Simulation summary

Formula; Symmetry; Method; Result
ScMgLiBr6; P-31c; r2SCAN+rVV10; "nearest neighbours (Sc–Br) 2.65 Å; nearest neighbours (Mg–Br) 2.66 Å; nearest neighbours (Li–Br) 2.78 Å"
Cr2Rb2GeSe6; C2/m; r2SCAN+rVV10; "nearest neighbours (Cr–Se) 2.54 Å; nearest neighbours (Ge–Se) 2.56 Å; nearest neighbours (Rb–Se) 3.37 Å"
Ag4As; I4/m; r²SCAN; nearest neighbours (Ag–As) 2.90 Å
AgMg5Y; Cmcm; r²SCAN; "nearest neighbours (Mg–Ag) 2.73 Å; nearest neighbours (Y–Ag) 2.99 Å; nearest neighbours (Mg–Mg) 3.00 Å"
Au3Ba4S; Pm; r²SCAN; "nearest neighbours (Au–Au) 3.02 Å; nearest neighbours (Ba–S) 3.13 Å; nearest neighbours (Ba–Au) 3.27 Å"
NiMgY; C2/m; r²SCAN; "nearest neighbours (Ni–Ni) 2.43 Å; nearest neighbours (Mg–Ni) 2.68 Å; nearest neighbours (Y–Ni) 2.86 Å"
AlTi2VO6; P1; r2SCAN+U; "nearest neighbours (Al–O) 1.88 Å; nearest neighbours (Ti–O) 1.94 Å; nearest neighbours (V–O) 2.07 Å"
YP2; P2_1/c; r²SCAN; "nearest neighbours (P–P) 2.22 Å; nearest neighbours (Y–P) 2.82 Å"